Task: estimate the HSE result for SrZrN2 in R-3m (ε_biax = +3.6% in the (0001) plane).
Answer: strain normal to the (0001) plane -1.434 %